The band of the Si-N stretch of NH2 bonded to Si (mixed with the motion of the slab's own bonds; 4 modes per cell) at the reacting site after the step N-H* + HfCl4 → N-HfCl3* + HCl on α-cristobalite SiO2(101) with 4.9 NH2 per nm² (1.6 nm² cell) was studied in r2SCAN+rVV10 (remark: such values missed their lab check in r2SCAN+rVV10; one of several forms of this termination; the product may have lower forms), where its harmonic freq. (intensity-weighted avg.) equals 884 cm-1 and its harmonic band position after H → D exchange equals 842 cm-1. Mg on Al's site next to Si on Al's site in theta-Al2O3 [C2/m] (charge 0, C1 symmetry, local vibrational mode: the only one, mainly a stretch of O-Si) was studied in RPBE at r2SCAN's lattice (remark: its lab check passed, but had no case like this; may lie within the host's longitudinal optical band), where its harmonic vibrational frequency equals 982 cm-1.